First-principles data

crystal  system  method  remark  reaction barrier, largest energy increase from a minimum to a saddle [eV]  transition-state energy relative to the separated reactants [eV]  barrier of the reverse reaction, largest rise from a local minimum to a saddle point [eV]
α-cristobalite SiO2(101) with single silanols (one OH per surface Si) at 4.9 per nm²  reaction O-Si(nPr)(OMe)2* + H2O + H2O → O-Si(nPr)(OH)(OMe)* + MeOH + H2O (co-reactant's ligand exchange; following O-H* + Si(nPr)(OMe)3 → O-Si(nPr)(OMe)2* + MeOH; the grafted Si is bonded to one O of the surface), 1.63 nm² surface cell  ωB97M-V//r2SCAN+rVV10  r2SCAN+rVV10 missed its lab check on barriers  1.35  0.23  1.15